Simulation summary

LaB2C2 (P4/mbm) / r²SCAN / density: 5.27 g/cm³ / energy above competing phases: -87 meV/atom / cohesive energy: 6.83 eV/atom / states at Fermi level: 0.18 per eV per atom
Sb4O5F2 (P2_1/c) / r2SCAN+D4 / bulk modulus: 23 GPa
AsTe2 (P2_1/c) / HSE06 / theoretical band gap: 0.9 eV
InGaHf3N3SeBr (P-3) / r2SCAN+rVV10 / net magnetic moment: 0.0 μB/atom
La6MoO12 (R-3) / r2SCAN's bands fitted to HSE06's (with spin-orbit coupling) / band gap of the bands used, in HSE06 with spin-orbit coupling: 3.89 eV
Si3As4O12 (R3c) / r2SCAN+rVV10 / formation energy: -2.0 eV/atom
Bi2Ir2O7 (Fd-3m) / r2SCAN, intrinsic part, bands filled at 300 K / spin Hall conductivity in r2SCAN: -145 ħ/e S/cm / spin Hall conductivity in r2SCAN with the spin along its own flow: 0 ħ/e S/cm
Ta2In2CS2(0001) slab (R-3m) / r2SCAN+rVV10 / surface energy: 0.4 J/m2
Cu3ZnGa2 (R3m) / r²SCAN / net magnetic moment: 0.0 μB/atom
Na4CaBi2(112) slab (I-42d) / r2SCAN+rVV10 (remark: perhaps lowered by a distortion) / surface energy: 0.3 J/m2
Be2GeO4 (P2_1/c) / r2SCAN, Reuss's bound at 300 K / Reuss bulk modulus at 300 K by r2SCAN: 112.5 GPa
TiGeO4 (Cmmm), temperature: 300 / Boltzmann equation in PET-MAD, on a structure that the potential relaxed and DFT didn't / mean lattice thermal conductivity at 300 K by the Boltzmann equation in a learned potential: 17.83 W/(m K) / lattice thermal conductivity in its best direction at 300 K by the Boltzmann equation in a learned potential: 25.04 W/(m K) / lattice thermal conductivity in its worst direction at 300 K by the Boltzmann equation in a learned potential: 12.71 W/(m K) / ratio of the best direction's lattice thermal conductivity to the worst's at 300 K by the Boltzmann equation in a learned potential: 1.97 / mean lattice thermal conductivity with one isotope of each element at 300 K by the Boltzmann equation in a learned potential: 18.11 W/(m K) / mean width of the phonons, as a share of their frequency, at 300 K by the Boltzmann equation in a learned potential: 2.46 %
Ca6BiO6 (I4/mmm) / rev-vdW-DF2 / density: 4.53 g/cm³ / energy above competing phases: 96 meV/atom / states at Fermi level: 0.09 per eV per atom
Cs2Se2S (Pmc21), (110) surface / r²SCAN / surface energy: 0.2 J/m2
Rb2Mn3Te4 (Ibam), temperature: 300 / Boltzmann equation in r2SCAN+rVV10 (remark: without scattering by spins) / mean lattice thermal conductivity at 300 K by the Boltzmann equation in r2SCAN: 0.91 W/(m K) / lattice thermal conductivity in its worst direction at 300 K by the Boltzmann equation in r2SCAN: 0.68 W/(m K) / ratio of the best direction's lattice thermal conductivity to the worst's at 300 K by the Boltzmann equation in r2SCAN: 1.51
Cu14Zn9Si3 (R3m) / r²SCAN / bulk modulus: 139 GPa
Ba3BN3 (P212121), temperature: 900, bands: hse06, carriers: electrons, doping: 19 / strained cells' levels (r2SCAN, without spin-orbit coupling) / electrons' deformation potential: 2.3 eV
Cu3Sn2Si3P6(100) slab (I-43m) / PBEsol / surface energy: 1.0 J/m2
Gd5Sc3O12 (I2_12_12_1) / HSE06, on the structure from r2SCAN, of the electrons alone, at long wavelengths / birefringence: 0.006 / refractive index: 1.959
Hf3CO4 (Cmcm) / r²SCAN / net magnetic moment: 0.0 μB/atom
V2WO6 (P-31m) / r2SCAN+U / density: 6.85 g/cm³ / energy above competing phases: 47 meV/atom; vs measured: V2WO6 (trirutile, P42/mnm): density = 6.64 g/cm³ (powder, X-ray density)
MgInTeI (R3m) / r2SCAN+rVV10 / formation energy: -0.7 eV/atom
CuGaSi2As4(110) slab (I-4) / r2SCAN+rVV10 (remark: may be polar) / surface energy: 1.0 J/m2
HfTiSnO6 (Pna2_1) / r²SCAN / density: 7.16 g/cm³ / energy above competing phases: 25 meV/atom